Within r2SCAN with HSE06 band edges, fluorine replacing oxygen (F_O) in rhombohedral lithium niobate (R3c, #161) (remark: further charges may be stable) is found to have a number of unpaired electrons (q = +1) of 0.00 and a number of unpaired electrons (q = 0) of 1.
Within r2SCAN with HSE06 band edges, Ru on C's site in 4H-SiC (P63mc) (site 2a at 0 0 0.19) is found to have a number of unpaired electrons (q = +3) of 1, a number of unpaired electrons (q = +2) of 2, a number of unpaired electrons (q = +1) of 1, a number of unpaired electrons (q = 0) of 0.00, a number of unpaired electrons (q = -1) of 1 and a number of unpaired electrons (q = -2) of 0.00.
P on S's site in CdGaPS (R3m) was studied in r2SCAN with HSE06 band edges (remark: further charges may be stable), where its number of unpaired electrons (q = 0) equals 1 and its number of unpaired electrons (q = -1) equals 0.00.
Within r2SCAN+rVV10 with HSE06 band edges, fluorine replacing tellurium (F_Te) in Ga2TeS2 (I4_1md, #109) is found to have a number of unpaired electrons (q = +1) of 0.00, a number of unpaired electrons (q = 0) of 1 and a number of unpaired electrons (q = -1) of 0.00.
A germanium-on-nitrogen antisite defect (Ge_N) in magnesium germanium nitride (I-42d, #122) was studied in r2SCAN with HSE06 band edges, where its number of unpaired electrons (q = +3) equals 0.00, its number of unpaired electrons (q = 0) equals 1 and its number of unpaired electrons (q = -1) equals 0.00.
Li on Mg's site in MgSn2O5 (Cmcm) was studied in r2SCAN with HSE06 band edges (remark: further charges may be stable), where its number of unpaired electrons (q = +1) equals 0.00, its number of unpaired electrons (q = 0) equals 1 and its number of unpaired electrons (q = -1) equals 0.00.
An interstitial tantalum atom (Ta_i) in disilicon dinitride oxide (Cmc2_1, #36) was studied in r2SCAN with HSE06 band edges (remark: further charges may be stable), where its number of unpaired electrons (q = +4) equals 1, its number of unpaired electrons (q = +3) equals 2, its number of unpaired electrons (q = +2) equals 1, its number of unpaired electrons (q = -1) equals 0.00, its number of unpaired electrons (q = -2) equals 1 and its number of unpaired electrons (q = -3) equals 0.00.
A rhodium-on-zinc antisite defect (Rh_Zn) in zinc rhodium oxide spinel was studied in r2SCAN with HSE06 band edges, where its number of unpaired electrons (q = +1) equals 0.00, its number of unpaired electrons (q = 0) equals 3 and its number of unpaired electrons (q = -1) equals 2.
An yttrium-on-indium antisite defect (Y_In) in In3YS6 (P2_1/m, #11) (2e Wyckoff site, (x, y, z) = (0.98, 0.25, 0.7)) was studied in r2SCAN with HSE06 band edges, where its number of unpaired electrons (q = +1) equals 1 and its number of unpaired electrons (q = 0) equals 0.00.
The nitrogen vacancy (V_N) in orthorhombic calcium silicon nitride (on the 8c site with fractional coordinates (0.2, 0.57, 0.41)) was studied in r2SCAN with HSE06 band edges (remark: further charges may be stable), where its number of unpaired electrons (q = +3) equals 0.00, its number of unpaired electrons (q = +1) equals 0.00, its number of unpaired electrons (q = 0) equals 1 and its number of unpaired electrons (q = -1) equals 0.00.
Within r2SCAN+rVV10 with HSE06 band edges, the actinium vacancy (V_Ac) in actinium chloride (P6_3/m, #176) (remark: further charges may be stable) is found to have a number of unpaired electrons (q = +3) of 0.00, a number of unpaired electrons (q = +2) of 1, a number of unpaired electrons (q = +1) of 0.00, a number of unpaired electrons (q = -1) of 0.00, a number of unpaired electrons (q = -2) of 1 and a number of unpaired electrons (q = -3) of 0.00.
A tin interstitial (Sn_i) in SnTiO4 (I4_1md, #109) was studied in r2SCAN with HSE06 band edges (remark: further charges may be stable), where its number of unpaired electrons (q = +4) equals 0.00 and its number of unpaired electrons (q = +3) equals 1.
The arsenic vacancy (V_As) in Mg2Si2As3P (C2, #5) (position 2a, x/a = 0, y/b = 0.7, z/c = 0) was studied in r2SCAN with HSE06 band edges, where its number of unpaired electrons (q = +3) equals 0.00, its number of unpaired electrons (q = +2) equals 1, its number of unpaired electrons (q = +1) equals 0.00, its number of unpaired electrons (q = 0) equals 1 and its number of unpaired electrons (q = -1) equals 0.00.
Within r2SCAN with HSE06 band edges, vanadium replacing germanium in ordered Ge0.5Si0.5O2 (P3_121, #152) is found to have a number of unpaired electrons (q = +1) of 0.00, a number of unpaired electrons (q = 0) of 1 and a number of unpaired electrons (q = -1) of 2.
Tellurium replacing bromine (Te_Br) in Cu3P4S3Br3 (Pnma, #62) (crystallographic site 8d, x/a = 0.2, y/b = 0.05, z/c = 0.84) was studied in r2SCAN with HSE06 band edges, where its number of unpaired electrons (q = +1) equals 0.00, its number of unpaired electrons (q = 0) equals 1 and its number of unpaired electrons (q = -1) equals 0.00.
The selenium vacancy (V_Se) in ordered Mg0.8Cd0.2Se (P3m1, #156) (position 1a, x/a = 0, y/b = 0, z/c = 0.72) was studied in r2SCAN+rVV10 with HSE06 band edges, where its number of unpaired electrons (q = +2) equals 0.00, its number of unpaired electrons (q = 0) equals 0.00, its number of unpaired electrons (q = -1) equals 1 and its number of unpaired electrons (q = -2) equals 0.00.